{"compound": "Ca5Ag3", "space_group": "I4/mcm, No. 140", "system": "r2SCAN structure", "method": "HSE06 + Boltzmann transport with a constant mean free path", "remark": "not checked against measurements", "transverse orbital magnetoresistance Δρ/ρ (averaged over three axes, with field times mean free path at 100 T nm) [%]": 8.7, "transverse orbital magnetoresistance Δρ/ρ (averaged over three axes, with field times mean free path at 1000 T nm) [%]": 140, "longitudinal orbital magnetoresistance Δρ/ρ (averaged over three axes, with field times mean free path at 100 T nm) [%]": 5.5, "longitudinal orbital magnetoresistance Δρ/ρ (averaged over three axes, with field times mean free path at 1000 T nm) [%]": 59}
{"compound": "Zr5AlSn3", "space_group": "P6_3/mcm, No. 193", "system": "r2SCAN structure", "method": "LAK + Boltzmann transport with a constant mean free path", "remark": "not checked against measurements", "transverse orbital magnetoresistance Δρ/ρ (averaged over three axes, with field times mean free path at 100 T nm) [%]": 4.5, "transverse orbital magnetoresistance Δρ/ρ (averaged over three axes, with field times mean free path at 1000 T nm) [%]": 88, "longitudinal orbital magnetoresistance Δρ/ρ (averaged over three axes, with field times mean free path at 100 T nm) [%]": 1.9, "longitudinal orbital magnetoresistance Δρ/ρ (averaged over three axes, with field times mean free path at 1000 T nm) [%]": 26}
{"compound": "Ni2HfSb", "space_group": "P63/mmc", "system": "r2SCAN structure", "method": "r2SCAN+SOC + Boltzmann transport with a constant mean free path", "remark": "not checked against measurements", "transverse orbital magnetoresistance Δρ/ρ (averaged over three axes, with field times mean free path at 100 T nm) [%]": 1.3, "transverse orbital magnetoresistance Δρ/ρ (averaged over three axes, with field times mean free path at 1000 T nm) [%]": 38, "longitudinal orbital magnetoresistance Δρ/ρ (averaged over three axes, with field times mean free path at 100 T nm) [%]": 0.36, "longitudinal orbital magnetoresistance Δρ/ρ (averaged over three axes, with field times mean free path at 1000 T nm) [%]": 11}
{"compound": "LiLaSn2", "space_group": "Cmcm, No. 63", "system": "r2SCAN structure, axes c < a < b", "method": "r2SCAN+SOC + Boltzmann transport with a constant mean free path", "remark": "not checked against measurements", "transverse orbital magnetoresistance Δρ/ρ (averaged over three axes, with field times mean free path at 100 T nm) [%]": 3.7, "transverse orbital magnetoresistance Δρ/ρ (averaged over three axes, with field times mean free path at 1000 T nm) [%]": 76, "longitudinal orbital magnetoresistance Δρ/ρ (averaged over three axes, with field times mean free path at 100 T nm) [%]": 2.8, "longitudinal orbital magnetoresistance Δρ/ρ (averaged over three axes, with field times mean free path at 1000 T nm) [%]": 42}
{"compound": "Hf2Hg", "space_group": "I4/mmm, No. 139", "system": "r2SCAN structure", "method": "PBEsol + Boltzmann transport with a constant mean free path", "remark": "not checked against measurements; the lattice has imaginary phonons at 295 K in one or more functionals", "transverse orbital magnetoresistance Δρ/ρ (averaged over three axes, with field times mean free path at 100 T nm) [%]": 0.68, "transverse orbital magnetoresistance Δρ/ρ (averaged over three axes, with field times mean free path at 1000 T nm) [%]": 28, "longitudinal orbital magnetoresistance Δρ/ρ (averaged over three axes, with field times mean free path at 100 T nm) [%]": 0.25, "longitudinal orbital magnetoresistance Δρ/ρ (averaged over three axes, with field times mean free path at 1000 T nm) [%]": 8.6}
{"compound": "CuAu-type NbIr", "system": "r2SCAN structure", "method": "r2SCAN+SOC + Boltzmann transport with a constant mean free path", "remark": "not checked against measurements; the lattice has imaginary phonons at 295 K in one or more functionals", "transverse orbital magnetoresistance Δρ/ρ (averaged over three axes, with field times mean free path at 100 T nm) [%]": 0.42, "transverse orbital magnetoresistance Δρ/ρ (averaged over three axes, with field times mean free path at 1000 T nm) [%]": 13, "longitudinal orbital magnetoresistance Δρ/ρ (averaged over three axes, with field times mean free path at 100 T nm) [%]": 0.14, "longitudinal orbital magnetoresistance Δρ/ρ (averaged over three axes, with field times mean free path at 1000 T nm) [%]": 5.6}
{"compound": "MnP-type WP", "system": "r2SCAN structure, axes b < a < c", "method": "LAK + Boltzmann transport with a constant mean free path", "remark": "not checked against measurements", "transverse orbital magnetoresistance Δρ/ρ (averaged over three axes, with field times mean free path at 100 T nm) [%]": 0.96, "transverse orbital magnetoresistance Δρ/ρ (averaged over three axes, with field times mean free path at 1000 T nm) [%]": 29, "longitudinal orbital magnetoresistance Δρ/ρ (averaged over three axes, with field times mean free path at 100 T nm) [%]": 0.49, "longitudinal orbital magnetoresistance Δρ/ρ (averaged over three axes, with field times mean free path at 1000 T nm) [%]": 10}
{"compound": "LaIr3B2", "space_group": "P6/mmm", "system": "r2SCAN structure", "method": "r2SCAN + Boltzmann transport with a constant mean free path", "remark": "not checked against measurements", "transverse orbital magnetoresistance Δρ/ρ (averaged over three axes, with field times mean free path at 100 T nm) [%]": 1.4, "transverse orbital magnetoresistance Δρ/ρ (averaged over three axes, with field times mean free path at 1000 T nm) [%]": 51, "longitudinal orbital magnetoresistance Δρ/ρ (averaged over three axes, with field times mean free path at 100 T nm) [%]": 0.47, "longitudinal orbital magnetoresistance Δρ/ρ (averaged over three axes, with field times mean free path at 1000 T nm) [%]": 8.9}
{"compound": "TaRuB", "space_group": "Pmma", "system": "r2SCAN structure, axes b < c < a", "method": "r2SCAN + Boltzmann transport with a constant mean free path", "remark": "not checked against measurements", "transverse orbital magnetoresistance Δρ/ρ (averaged over three axes, with field times mean free path at 100 T nm) [%]": 2.1, "transverse orbital magnetoresistance Δρ/ρ (averaged over three axes, with field times mean free path at 1000 T nm) [%]": 57, "longitudinal orbital magnetoresistance Δρ/ρ (averaged over three axes, with field times mean free path at 100 T nm) [%]": 0.85, "longitudinal orbital magnetoresistance Δρ/ρ (averaged over three axes, with field times mean free path at 1000 T nm) [%]": 12}
{"compound": "BaAl2", "space_group": "Fd-3m, No. 227", "system": "r2SCAN structure", "method": "HSE06 + Boltzmann transport with a constant mean free path", "remark": "not checked against measurements", "transverse orbital magnetoresistance Δρ/ρ (averaged over three axes, with field times mean free path at 100 T nm) [%]": 1.2, "transverse orbital magnetoresistance Δρ/ρ (averaged over three axes, with field times mean free path at 1000 T nm) [%]": 41, "longitudinal orbital magnetoresistance Δρ/ρ (averaged over three axes, with field times mean free path at 100 T nm) [%]": 0.45, "longitudinal orbital magnetoresistance Δρ/ρ (averaged over three axes, with field times mean free path at 1000 T nm) [%]": 7.1}
{"compound": "TiRuSi", "space_group": "Pnma, No. 62", "system": "r2SCAN structure, axes b < a < c", "method": "HSE06 + Boltzmann transport with a constant mean free path", "remark": "not checked against measurements; its Fermi surface is small, so slight doping could change this greatly", "transverse orbital magnetoresistance Δρ/ρ (averaged over three axes, with field times mean free path at 100 T nm) [%]": 2.5, "transverse orbital magnetoresistance Δρ/ρ (averaged over three axes, with field times mean free path at 1000 T nm) [%]": 130, "longitudinal orbital magnetoresistance Δρ/ρ (averaged over three axes, with field times mean free path at 100 T nm) [%]": 0.46, "longitudinal orbital magnetoresistance Δρ/ρ (averaged over three axes, with field times mean free path at 1000 T nm) [%]": 7.9}
{"compound": "Sr2Cu6P5", "space_group": "I4/mmm, No. 139", "system": "r2SCAN structure", "method": "r2SCAN + Boltzmann transport with a constant mean free path", "remark": "not checked against measurements", "transverse orbital magnetoresistance Δρ/ρ (averaged over three axes, with field times mean free path at 100 T nm) [%]": 4.0, "transverse orbital magnetoresistance Δρ/ρ (averaged over three axes, with field times mean free path at 1000 T nm) [%]": 87, "longitudinal orbital magnetoresistance Δρ/ρ (averaged over three axes, with field times mean free path at 100 T nm) [%]": 0.93, "longitudinal orbital magnetoresistance Δρ/ρ (averaged over three axes, with field times mean free path at 1000 T nm) [%]": 14}
{"compound": "CaZn11", "space_group": "I4_1/amd, No. 141", "system": "r2SCAN structure", "method": "LAK + Boltzmann transport with a constant mean free path", "remark": "not checked against measurements", "transverse orbital magnetoresistance Δρ/ρ (averaged over three axes, with field times mean free path at 100 T nm) [%]": 3.2, "transverse orbital magnetoresistance Δρ/ρ (averaged over three axes, with field times mean free path at 1000 T nm) [%]": 56, "longitudinal orbital magnetoresistance Δρ/ρ (averaged over three axes, with field times mean free path at 100 T nm) [%]": 1.6, "longitudinal orbital magnetoresistance Δρ/ρ (averaged over three axes, with field times mean free path at 1000 T nm) [%]": 18}
{"compound": "SrAg2Ge2", "space_group": "I4/mmm", "system": "r2SCAN structure", "method": "r2SCAN+SOC + Boltzmann transport with a constant mean free path", "remark": "not checked against measurements", "transverse orbital magnetoresistance Δρ/ρ (averaged over three axes, with field times mean free path at 100 T nm) [%]": 0.69, "transverse orbital magnetoresistance Δρ/ρ (averaged over three axes, with field times mean free path at 1000 T nm) [%]": 23, "longitudinal orbital magnetoresistance Δρ/ρ (averaged over three axes, with field times mean free path at 100 T nm) [%]": 0.27, "longitudinal orbital magnetoresistance Δρ/ρ (averaged over three axes, with field times mean free path at 1000 T nm) [%]": 11}
{"compound": "ZrOsSi", "space_group": "Pnma", "system": "r2SCAN structure, axes b < a < c", "method": "r2SCAN+SOC + Boltzmann transport with a constant mean free path", "remark": "not checked against measurements; it has a gap, or nearly one, in some functional, so may be no metal", "transverse orbital magnetoresistance Δρ/ρ (averaged over three axes, with field times mean free path at 100 T nm) [%]": 3.0, "transverse orbital magnetoresistance Δρ/ρ (averaged over three axes, with field times mean free path at 1000 T nm) [%]": 110, "longitudinal orbital magnetoresistance Δρ/ρ (averaged over three axes, with field times mean free path at 100 T nm) [%]": 0.36, "longitudinal orbital magnetoresistance Δρ/ρ (averaged over three axes, with field times mean free path at 1000 T nm) [%]": 4.7}
{"compound": "Sc3OsC4", "space_group": "Immm, No. 71", "system": "r2SCAN structure, axes a < b < c", "method": "r2SCAN + Boltzmann transport with a constant mean free path", "remark": "not checked against measurements", "transverse orbital magnetoresistance Δρ/ρ (averaged over three axes, with field times mean free path at 100 T nm) [%]": 0.64, "transverse orbital magnetoresistance Δρ/ρ (averaged over three axes, with field times mean free path at 1000 T nm) [%]": 33, "longitudinal orbital magnetoresistance Δρ/ρ (averaged over three axes, with field times mean free path at 100 T nm) [%]": 0.17, "longitudinal orbital magnetoresistance Δρ/ρ (averaged over three axes, with field times mean free path at 1000 T nm) [%]": 4.9}
{"compound": "L12 ZrPt3", "space_group": "Pm-3m", "system": "r2SCAN structure", "method": "r2SCAN + Boltzmann transport with a constant mean free path", "remark": "not checked against measurements", "transverse orbital magnetoresistance Δρ/ρ (averaged over three axes, with field times mean free path at 100 T nm) [%]": 1.2, "transverse orbital magnetoresistance Δρ/ρ (averaged over three axes, with field times mean free path at 1000 T nm) [%]": 69, "longitudinal orbital magnetoresistance Δρ/ρ (averaged over three axes, with field times mean free path at 100 T nm) [%]": 0.058, "longitudinal orbital magnetoresistance Δρ/ρ (averaged over three axes, with field times mean free path at 1000 T nm) [%]": 0.61}
{"compound": "Y4PtGa12", "space_group": "Im-3m, No. 229", "system": "r2SCAN structure", "method": "r2SCAN+SOC + Boltzmann transport with a constant mean free path", "remark": "not checked against measurements", "transverse orbital magnetoresistance Δρ/ρ (averaged over three axes, with field times mean free path at 100 T nm) [%]": 7.8, "transverse orbital magnetoresistance Δρ/ρ (averaged over three axes, with field times mean free path at 1000 T nm) [%]": 210, "longitudinal orbital magnetoresistance Δρ/ρ (averaged over three axes, with field times mean free path at 100 T nm) [%]": 4.7, "longitudinal orbital magnetoresistance Δρ/ρ (averaged over three axes, with field times mean free path at 1000 T nm) [%]": 33}
{"compound": "ZrNiSi", "space_group": "Pnma, No. 62", "system": "r2SCAN structure, axes b < a < c", "method": "PBEsol + Boltzmann transport with a constant mean free path", "remark": "not checked against measurements", "transverse orbital magnetoresistance Δρ/ρ (averaged over three axes, with field times mean free path at 100 T nm) [%]": 3.2, "transverse orbital magnetoresistance Δρ/ρ (averaged over three axes, with field times mean free path at 1000 T nm) [%]": 100, "longitudinal orbital magnetoresistance Δρ/ρ (averaged over three axes, with field times mean free path at 100 T nm) [%]": 1.0, "longitudinal orbital magnetoresistance Δρ/ρ (averaged over three axes, with field times mean free path at 1000 T nm) [%]": 13}
{"compound": "Lu4Ni13C4", "space_group": "Cmmm, No. 65", "system": "r2SCAN structure, axes c < a < b", "method": "r2SCAN+SOC + Boltzmann transport with a constant mean free path", "remark": "not checked against measurements", "transverse orbital magnetoresistance Δρ/ρ (averaged over three axes, with field times mean free path at 100 T nm) [%]": 3.7, "transverse orbital magnetoresistance Δρ/ρ (averaged over three axes, with field times mean free path at 1000 T nm) [%]": 70, "longitudinal orbital magnetoresistance Δρ/ρ (averaged over three axes, with field times mean free path at 100 T nm) [%]": 1.3, "longitudinal orbital magnetoresistance Δρ/ρ (averaged over three axes, with field times mean free path at 1000 T nm) [%]": 21}
{"compound": "LaNi2Ge2", "space_group": "I4/mmm, No. 139", "system": "r2SCAN structure", "method": "LAK + Boltzmann transport with a constant mean free path", "remark": "not checked against measurements", "transverse orbital magnetoresistance Δρ/ρ (averaged over three axes, with field times mean free path at 100 T nm) [%]": 0.94, "transverse orbital magnetoresistance Δρ/ρ (averaged over three axes, with field times mean free path at 1000 T nm) [%]": 21, "longitudinal orbital magnetoresistance Δρ/ρ (averaged over three axes, with field times mean free path at 100 T nm) [%]": 0.33, "longitudinal orbital magnetoresistance Δρ/ρ (averaged over three axes, with field times mean free path at 1000 T nm) [%]": 7.5}
{"compound": "Ba3Ge5", "space_group": "Cmcm, No. 63", "system": "r2SCAN structure, axes b < a < c", "method": "r2SCAN+SOC + Boltzmann transport with a constant mean free path", "remark": "not checked against measurements", "transverse orbital magnetoresistance Δρ/ρ (averaged over three axes, with field times mean free path at 100 T nm) [%]": 3.0, "transverse orbital magnetoresistance Δρ/ρ (averaged over three axes, with field times mean free path at 1000 T nm) [%]": 69, "longitudinal orbital magnetoresistance Δρ/ρ (averaged over three axes, with field times mean free path at 100 T nm) [%]": 1.1, "longitudinal orbital magnetoresistance Δρ/ρ (averaged over three axes, with field times mean free path at 1000 T nm) [%]": 21}
{"compound": "Nb5Si3B", "space_group": "P6_3/mcm, No. 193", "system": "r2SCAN structure", "method": "HSE06 + Boltzmann transport with a constant mean free path", "remark": "not checked against measurements", "transverse orbital magnetoresistance Δρ/ρ (averaged over three axes, with field times mean free path at 100 T nm) [%]": 4.6, "transverse orbital magnetoresistance Δρ/ρ (averaged over three axes, with field times mean free path at 1000 T nm) [%]": 88, "longitudinal orbital magnetoresistance Δρ/ρ (averaged over three axes, with field times mean free path at 100 T nm) [%]": 2.4, "longitudinal orbital magnetoresistance Δρ/ρ (averaged over three axes, with field times mean free path at 1000 T nm) [%]": 30}
{"compound": "Hf3Ni4Ge4", "space_group": "Immm, No. 71", "system": "r2SCAN structure, axes a < b < c", "method": "HSE06 + Boltzmann transport with a constant mean free path", "remark": "not checked against measurements", "transverse orbital magnetoresistance Δρ/ρ (averaged over three axes, with field times mean free path at 100 T nm) [%]": 1.8, "transverse orbital magnetoresistance Δρ/ρ (averaged over three axes, with field times mean free path at 1000 T nm) [%]": 61, "longitudinal orbital magnetoresistance Δρ/ρ (averaged over three axes, with field times mean free path at 100 T nm) [%]": 0.54, "longitudinal orbital magnetoresistance Δρ/ρ (averaged over three axes, with field times mean free path at 1000 T nm) [%]": 11}
{"compound": "Zr2Si", "space_group": "I4/mcm, No. 140", "system": "r2SCAN structure", "method": "PBEsol + Boltzmann transport with a constant mean free path", "remark": "not checked against measurements", "transverse orbital magnetoresistance Δρ/ρ (averaged over three axes, with field times mean free path at 100 T nm) [%]": 2.0, "transverse orbital magnetoresistance Δρ/ρ (averaged over three axes, with field times mean free path at 1000 T nm) [%]": 62, "longitudinal orbital magnetoresistance Δρ/ρ (averaged over three axes, with field times mean free path at 100 T nm) [%]": 0.84, "longitudinal orbital magnetoresistance Δρ/ρ (averaged over three axes, with field times mean free path at 1000 T nm) [%]": 12}
{"compound": "B2 MgAg", "space_group": "Pm-3m", "system": "r2SCAN structure", "method": "LAK + Boltzmann transport with a constant mean free path", "remark": "not checked against measurements", "transverse orbital magnetoresistance Δρ/ρ (averaged over three axes, with field times mean free path at 100 T nm) [%]": 0.45, "transverse orbital magnetoresistance Δρ/ρ (averaged over three axes, with field times mean free path at 1000 T nm) [%]": 16, "longitudinal orbital magnetoresistance Δρ/ρ (averaged over three axes, with field times mean free path at 100 T nm) [%]": 0.17, "longitudinal orbital magnetoresistance Δρ/ρ (averaged over three axes, with field times mean free path at 1000 T nm) [%]": 6.6}
{"compound": "TiNiAs", "space_group": "Pnma", "system": "r2SCAN structure, axes b < a < c", "method": "HSE06 + Boltzmann transport with a constant mean free path", "remark": "not checked against measurements", "transverse orbital magnetoresistance Δρ/ρ (averaged over three axes, with field times mean free path at 100 T nm) [%]": 2.4, "transverse orbital magnetoresistance Δρ/ρ (averaged over three axes, with field times mean free path at 1000 T nm) [%]": 53, "longitudinal orbital magnetoresistance Δρ/ρ (averaged over three axes, with field times mean free path at 100 T nm) [%]": 1.5, "longitudinal orbital magnetoresistance Δρ/ρ (averaged over three axes, with field times mean free path at 1000 T nm) [%]": 33}
{"compound": "Au2Al", "space_group": "Pnma", "system": "r2SCAN structure, axes b < a < c", "method": "LAK + Boltzmann transport with a constant mean free path", "remark": "not checked against measurements", "transverse orbital magnetoresistance Δρ/ρ (averaged over three axes, with field times mean free path at 100 T nm) [%]": 3.5, "transverse orbital magnetoresistance Δρ/ρ (averaged over three axes, with field times mean free path at 1000 T nm) [%]": 70, "longitudinal orbital magnetoresistance Δρ/ρ (averaged over three axes, with field times mean free path at 100 T nm) [%]": 1.8, "longitudinal orbital magnetoresistance Δρ/ρ (averaged over three axes, with field times mean free path at 1000 T nm) [%]": 37}
{"compound": "IrTe2", "space_group": "C2, No. 5", "system": "r2SCAN structure, axes b < a < c", "method": "LAK + Boltzmann transport with a constant mean free path", "remark": "not checked against measurements; without dispersion, so weakly bound layers or chains may lie too far apart", "transverse orbital magnetoresistance Δρ/ρ (averaged over three axes, with field times mean free path at 100 T nm) [%]": 3.9, "transverse orbital magnetoresistance Δρ/ρ (averaged over three axes, with field times mean free path at 1000 T nm) [%]": 150, "longitudinal orbital magnetoresistance Δρ/ρ (averaged over three axes, with field times mean free path at 100 T nm) [%]": 2.4, "longitudinal orbital magnetoresistance Δρ/ρ (averaged over three axes, with field times mean free path at 1000 T nm) [%]": 38}
{"compound": "Ba3Ir4Ge16", "space_group": "I4/mmm, No. 139", "system": "r2SCAN structure", "method": "HSE06 + Boltzmann transport with a constant mean free path", "remark": "not checked against measurements", "transverse orbital magnetoresistance Δρ/ρ (averaged over three axes, with field times mean free path at 100 T nm) [%]": 8.4, "transverse orbital magnetoresistance Δρ/ρ (averaged over three axes, with field times mean free path at 1000 T nm) [%]": 170, "longitudinal orbital magnetoresistance Δρ/ρ (averaged over three axes, with field times mean free path at 100 T nm) [%]": 3.7, "longitudinal orbital magnetoresistance Δρ/ρ (averaged over three axes, with field times mean free path at 1000 T nm) [%]": 38}
{"compound": "tetragonal SnP", "system": "r2SCAN structure", "method": "HSE06 + Boltzmann transport with a constant mean free path", "remark": "not checked against measurements", "transverse orbital magnetoresistance Δρ/ρ (averaged over three axes, with field times mean free path at 100 T nm) [%]": 0.32, "transverse orbital magnetoresistance Δρ/ρ (averaged over three axes, with field times mean free path at 1000 T nm) [%]": 13, "longitudinal orbital magnetoresistance Δρ/ρ (averaged over three axes, with field times mean free path at 100 T nm) [%]": 0.068, "longitudinal orbital magnetoresistance Δρ/ρ (averaged over three axes, with field times mean free path at 1000 T nm) [%]": 2.8}
{"compound": "LaNiSb", "space_group": "P6_3/mmc, No. 194", "system": "r2SCAN structure", "method": "PBEsol + Boltzmann transport with a constant mean free path", "remark": "not checked against measurements", "transverse orbital magnetoresistance Δρ/ρ (averaged over three axes, with field times mean free path at 100 T nm) [%]": 1.4, "transverse orbital magnetoresistance Δρ/ρ (averaged over three axes, with field times mean free path at 1000 T nm) [%]": 49, "longitudinal orbital magnetoresistance Δρ/ρ (averaged over three axes, with field times mean free path at 100 T nm) [%]": 0.069, "longitudinal orbital magnetoresistance Δρ/ρ (averaged over three axes, with field times mean free path at 1000 T nm) [%]": 1.1}